First-principles data

Sr₅Cd₃Sb₃F₇ [P3, no. 143] by derived from HSE06 and from an estimate of the branch point (r2SCAN+rVV10) → shifted CNL position E_CNL − E_V -0.43 eV